First-principles data

r²SCAN+rVV10 run on monoclinic YPSe₃ in Pc finished: volumetric mass density = 4.73 g/cm3, formation energy with respect to competing phases = 47 meV per atom, energy of cohesion = 4.31 eV atom⁻¹
r²SCAN+rVV10 run on orthorhombic MoGe in Cmcm, spin-paired calculation finished: volumetric mass density = 9.05 g/cm3, energy of cohesion = 5.19 eV atom⁻¹, total DOS at the Fermi energy = 0.349 per eV per atom
r2SCAN run on rhombohedral Co₂Mn₃Ti₅ in R3̄m finished: volumetric mass density = 6.74 g/cm3, formation energy with respect to competing phases = 23 meV per atom, energy of cohesion = 4.49 eV atom⁻¹, total DOS at the Fermi energy = 0.29 per eV per atom
r²SCAN+rVV10 run on cubic SnPbTe₂ in Fd3̄m finished: volumetric mass density = 7.32 g/cm3, formation energy with respect to competing phases = 5 meV per atom, energy of cohesion = 3.28 eV atom⁻¹
r²SCAN+U run on tetragonal Cr₃Mn₂O₁₀ in P4₂/mnm finished: volumetric mass density = 5.03 g/cm3, total DOS at the Fermi energy = 0.042 per eV per atom
r2SCAN run on ErZrSbO5 in P21/c finished: volumetric mass density = 6.92 g/cm3, formation energy with respect to competing phases = 23 meV per atom
r2SCAN run on orthorhombic IrNiMnScY in Pmn2₁ finished: volumetric mass density = 8.02 g/cm3, formation energy with respect to competing phases = 30 meV per atom, energy of cohesion = 5.23 eV atom⁻¹, total DOS at the Fermi energy = 0.48 per eV per atom
r2SCAN run on tetragonal Ni₂MgH₃ in I4/mmm finished: volumetric mass density = 5.18 g/cm3, formation energy with respect to competing phases = 11 meV per atom, energy of cohesion = 3.19 eV atom⁻¹, total DOS at the Fermi energy = 0.18 per eV per atom
r2SCAN run on Ba21Bi8Br18 in Fm-3m finished: volumetric mass density = 4.37 g/cm3, formation energy with respect to competing phases = 37 meV per atom, energy of cohesion = 3.77 eV atom⁻¹
r²SCAN+rVV10 run on monoclinic Bi₅Sn₃Sc in Pm finished: volumetric mass density = 8.45 g/cm3, formation energy with respect to competing phases = 123 meV per atom, energy of cohesion = 3.11 eV atom⁻¹, total DOS at the Fermi energy = 0.16 per eV per atom
r²SCAN+rVV10 run on monoclinic BiSb₂Se₅ in P2/c finished: volumetric mass density = 6.30 g/cm3, formation energy with respect to competing phases = 28 meV per atom, energy of cohesion = 3.00 eV atom⁻¹, total DOS at the Fermi energy = 0.02 per eV per atom
r2SCAN run on orthorhombic CuTaLaSi in Pmmm finished: volumetric mass density = 8.39 g/cm3, formation energy with respect to competing phases = 62 meV per atom, energy of cohesion = 5.58 eV atom⁻¹, total DOS at the Fermi energy = 0.62 per eV per atom
r2SCAN run on ScSi in Immm finished: volumetric mass density = 3.22 g/cm3, formation energy with respect to competing phases = 84 meV per atom, energy of cohesion = 5.13 eV atom⁻¹, total DOS at the Fermi energy = 0.46 per eV per atom [experiment: ScSi (Cmcm): density 3.363 g/cm³ (X-ray)]
r²SCAN+rVV10 run on FeInIrS5 in C2/m finished: volumetric mass density = 6.31 g/cm3, formation energy with respect to competing phases = 40 meV per atom, energy of cohesion = 4.40 eV atom⁻¹
r2SCAN run on orthorhombic InTiSrSi₂ in Cmc2₁ finished: volumetric mass density = 4.37 g/cm3, formation energy with respect to competing phases = 254 meV per atom, energy of cohesion = 4.02 eV atom⁻¹, total DOS at the Fermi energy = 0.48 per eV per atom
r²SCAN+rVV10 run on HfInBiSe in Cmm2 finished: volumetric mass density = 9.72 g/cm3, formation energy with respect to competing phases = 44 meV per atom, energy of cohesion = 4.31 eV atom⁻¹, total DOS at the Fermi energy = 0.21 per eV per atom
r²SCAN+rVV10 run on trigonal Nd₂PdGeRu₂O₁₂ in P312 finished: volumetric mass density = 6.24 g/cm3, formation energy with respect to competing phases = 5 meV per atom
r2SCAN run on tetragonal Pt₅Ir₂Mn₄Li in P4/mmm finished: volumetric mass density = 15.39 g/cm3, formation energy with respect to competing phases = 206 meV per atom, energy of cohesion = 5.17 eV atom⁻¹, total DOS at the Fermi energy = 0.70 per eV per atom
r2SCAN run on orthorhombic Au₄Cu₂La in Pnma finished: volumetric mass density = 13.54 g/cm3, formation energy with respect to competing phases = 27 meV per atom, energy of cohesion = 4.08 eV atom⁻¹, total DOS at the Fermi energy = 0.40 per eV per atom
r2SCAN run on Rh3Si5 in P2/m, no spin finished: volumetric mass density = 6.10 g/cm3, energy of cohesion = 5.44 eV atom⁻¹, total DOS at the Fermi energy = 0.218 per eV per atom
r²SCAN+rVV10 run on monoclinic TaHfLaO₆ in P2₁/c finished: volumetric mass density = 8.26 g/cm3, energy of cohesion = 7.70 eV atom⁻¹
r²SCAN+U run on rhombohedral FeTlO₂ in R32 finished: volumetric mass density = 7.52 g/cm3, formation energy with respect to competing phases = -20 meV per atom
r2SCAN run on orthorhombic AuNiB in Pmmn finished: volumetric mass density = 13.25 g/cm3, formation energy with respect to competing phases = 14 meV per atom, energy of cohesion = 4.91 eV atom⁻¹, total DOS at the Fermi energy = 0.28 per eV per atom
r2SCAN run on orthorhombic PtOF₂ in Cmc2₁ finished: volumetric mass density = 8.50 g/cm3, formation energy with respect to competing phases = 0 meV per atom, energy of cohesion = 3.70 eV atom⁻¹
r2SCAN run on trigonal W₂ZnO₅ in P3m1 finished: volumetric mass density = 9.51 g/cm3, formation energy with respect to competing phases = 65 meV per atom, energy of cohesion = 5.89 eV atom⁻¹
r2SCAN run on monoclinic Sr₅As₃ in C2/m finished: volumetric mass density = 4.25 g/cm3, energy of cohesion = 3.48 eV atom⁻¹, total DOS at the Fermi energy = 0.038 per eV per atom
r²SCAN+rVV10 run on cubic Pt₃ZnS₄ in P4̄3n finished: volumetric mass density = 9.57 g/cm3, energy of cohesion = 4.65 eV atom⁻¹
r²SCAN+rVV10 run on orthorhombic HfPdBi₂O₆ in Ima2 finished: volumetric mass density = 8.98 g/cm3, formation energy with respect to competing phases = 96 meV per atom, energy of cohesion = 5.20 eV atom⁻¹
r²SCAN+rVV10 run on triclinic InScPt₂Te₅ in P1̄ finished: volumetric mass density = 8.19 g/cm3, formation energy with respect to competing phases = 147 meV per atom, energy of cohesion = 4.11 eV atom⁻¹, total DOS at the Fermi energy = 0.38 per eV per atom
r2SCAN run on tetragonal ZrCr₂O₄ in I4₁/a finished: volumetric mass density = 5.80 g/cm3, formation energy with respect to competing phases = 106 meV per atom, energy of cohesion = 6.09 eV atom⁻¹
r²SCAN+rVV10 run on tellurite (tellurium dioxide) finished: volumetric mass density = 5.80 g/cm3, energy of cohesion = 3.85 eV atom⁻¹ [experiment: density 5.7514 g/cm³ (tellurite, 298 K, X-ray diffraction); TeO2 (P41212): cohesive energy 241.8 kcal/mol]
r2SCAN run on monoclinic Fe₂AcGe₂ in C2/m finished: volumetric mass density = 8.17 g/cm3, formation energy with respect to competing phases = 67 meV per atom, energy of cohesion = 4.50 eV atom⁻¹, total DOS at the Fermi energy = 0.46 per eV per atom